Computed values

crystal; symmetry; theory; K0 [GPa]
Ba2Zr2O5; #123; r²SCAN; 117